Cd2Hg2ZnTe5 in Imm2; DFT (LDA); lowest optical phonon at the zone centre (negative if imaginary): 17.42 cm⁻¹
HfVAsP in Imm2, on the lattice of TaVAsP; optB88-vdW; net moment: 0.10 μB per atom